Simulation summary

With PBEsol, we obtain for Ga4Pb3BaO10 (#1) a ΔH_f of -1.71 eV atom⁻¹.
With r2SCAN, we obtain for In2SbBi (#122) a ΔH_f of -0.16 eV atom⁻¹.
Calculations on Ir3Cu (#65) with HSE06 yield a ΔH_f of 0.18 eV atom⁻¹.
With rev-vdW-DF2, we obtain for LuSeF (#129) a ΔH_f of -2.83 eV atom⁻¹.
With LDA, we obtain for GeSn2Te3 (#164) a ΔH_f of -0.21 eV atom⁻¹.
Calculations on Cu2NiSc3 (#123) with AM05 (remark: doubtful: it includes the strain energy of another functional's geometry) yield a ΔH_f of -0.31 eV atom⁻¹.
With MS-B86bl, we obtain for AlTi2NbB (#123) a ΔH_f of -0.31 eV atom⁻¹.
Calculations on In4NP2As (Pmm2) with TM yield a ΔH_f of -0.02 eV atom⁻¹.
Calculations on V2TiSiC4 (#156) with r2SCAN yield a ΔH_f of -0.13 eV atom⁻¹.
Calculations on CdMg3S2Te2 (Pm) with HSE06 yield a ΔH_f of -1.08 eV atom⁻¹.
With SevenNet-0 (machine-learned potential), we obtain for BaPAs (#11) a ΔH_f of -0.79 eV atom⁻¹.
With optB88-vdW, we obtain for TiW2HfSi4 (#6) (remark: doubtful: it includes the strain energy of another functional's geometry) a ΔH_f of -0.26 eV atom⁻¹.
Calculations on Mo3AsP2 (R32) with AM05 (remark: doubtful: it includes the strain energy of another functional's geometry) yield a ΔH_f of -0.55 eV atom⁻¹.
Calculations on KTlTeSe4 (Cm) with LDA yield a ΔH_f of -0.40 eV atom⁻¹.
With SevenNet-l3i5 (machine-learned potential), we obtain for Al2NiAgTi2 (#187) a ΔH_f of -0.37 eV atom⁻¹.
Calculations on CuYS2 (#166) with r2SCAN yield a ΔH_f of -1.55 eV atom⁻¹.